We ran DFT-PBE on CuPt-ordered Ga2AsSb (R3m) (remark: without LO-TO splitting) and found that its ω_max(Γ) is 242 1/cm. We ran SCAN on BiCoO2S (Pmm2) and found that its maximum local spin moment is 2.363 Bohr magnetons. We ran PBE+D3(BJ) on ScTaCl8 (P2) (+4.5% shear strain between [010] and [100]) and found that its theoretical lowest direct bandgap is 2.142 eV. When TaNbP₂ (C2) is calculated with SCAN (remark: doubtful: it includes the strain energy of another functional's geometry), the enthalpy of formation is -1.0 eV atom⁻¹. We ran MACE-MPA-0 (machine-learned potential) on Co₃NiGe₂ (Pm) and found that its bulk modulus B is 194 GPa. We ran DFT (LDA) on an ultrathin sheet of Al₄TeSe₂S (biaxial in-plane strain ε = +1.5%) and found that its softest optical mode frequency at q = 0 (negative if unstable) is 54.48 1/cm. When InGaSe₂Te (R3m) (under 2 GPa pressure) is calculated with DFT (LDA), the average volume per atom is 23 Å³ per atom. We ran DFT-PBEsol on Ga₆Se₇ (P2₁/m) and found that its average distance from the Ga site to its first coordination shell is 2.631 angstrom. When CdZn₂O₃ (P3m1) is calculated with HSE06@PBE, the theoretical lowest direct bandgap is 1.438 eV. We ran DFT-PBE on an ultrathin sheet of BiSbTe₃ (biaxial in-plane strain ε = +0.8%) and found that its theoretical lowest direct bandgap is 1.030 eV. We ran PET-OMat-S (machine-learned potential) on GaAlO3 (R-3) (at 4.5 GPa) and found that its average volume per atom is 9 Å³ per atom. When MoReSe₄ (P6̄m2) (under 1.5 GPa pressure) is calculated with rev-vdW-DF2, the average volume per atom is 20 Å³ per atom. When Ta₂Nb₂C₂TeS (Pmm2) (+2% [010] uniaxial strain) is calculated with RPBE, the average volume per atom is 15 Å³ per atom. We ran MACE-MPA-0 (machine-learned potential) on Mg₄VN₄ (P4̄3m) and found that its G_VRH is 78.36 GPa, its modulus of elasticity (Hill average) is 195.2 GPa, its elastic constant C11 is 248.5 GPa, its elastic constant C12 is 67.27 GPa, its elastic constant C44 is 71.10 GPa and its VRH Poisson's ratio is 0.245. We ran PW91 on γ-Nb4N3 (I4/mmm) and found that its average DOS within approximately ±0.2 eV of the Fermi level is 0.411 states/eV per atom. We ran DFT (LDA) on In₅AlSb₄As₂ (Cm) (remark: doubtful: it includes the strain energy of another functional's geometry) and found that its enthalpy of formation is -0.1 eV atom⁻¹. When CuPt-ordered InAlP2 (R3m) (-4.5% biaxial strain in the (0001) plane) is calculated with DFT (LDA), the average volume per atom is 21 Å³ per atom. We ran LAK on BC8 Ge and found that its theoretical VBM–CBM gap is 0.0 eV. We ran DFT-PBE on PbHfO₂F₂ (R3m) and found that its theoretical lowest direct bandgap is 3.642 eV. We ran DFT-PBEsol on Cd6S3Se2Te (P2/m) and found that its D_calc is 6.555 g/cc, its mean nearest-neighbor separation is 2.678 angstrom, its lattice constant a is 6.981 angstrom, its b is 3.940 angstrom, its c-axis lattice parameter is 9.728 angstrom and its β (conventional cell) is 90.49 °. When In₄Se₃S (P3m1) is calculated with PET-MAD-S 1.6+D3(BJ) (machine-learned potential), the bulk modulus B is 30 GPa. We ran DFT-PBEsol on Au (Fm3̄m) (under 5 GPa pressure) and found that its theoretical VBM–CBM gap is 0.0 eV. In the lab, Au (Fm-3m) at ambient pressure shows a band gap of 0 eV (a metal, no gap). We ran DFT-PBEsol on CsRbBi2F8 (P2/m) (remark: without LO-TO splitting) and found that its ω_max(Γ) is 421 1/cm. When TiNiGe₂ (Pmn2₁) (-2.25% [100] uniaxial strain) is calculated with DFT-r2SCAN, the average DOS within approximately ±0.2 eV of the Fermi level is 0.410 states/eV per atom.